compound & case & theory & remark & first moment of the lowest majority-spin W d conduction-band level above the VBM [eV] & bottom of the lowest-lying majority-spin tungsten d band in the conduction band above the valence-band edge [eV] & upper band edge of the lowest majority-channel W d state in the conduction band relative to the VBM [eV] & occupied fraction of the lowest W d-derived majority-spin level inside the conduction band [%] & W weight of the lowest majority-spin W d level in the conduction band [%] \\
\hline
MgZnO2 (Pmc21) with W on 6.25% of the Zn sites (1.3×10²¹ cm⁻³) & ordered alloy, periodic array of neutral dopants, at the undoped r2SCAN lattice, site symmetry 1, no spin-orbit coupling & r2SCAN & not checked against measurements; another form is close in energy, and other methods may prefer it & 3.61 & 3.54 & 3.75 & 0.0 & 65 \\